DFT results

compound & symmetry & method & theoretical band gap [eV] \\
\hline
Cu7GeSi & P3m1 & r2SCAN+rVV10 & 0.00 \\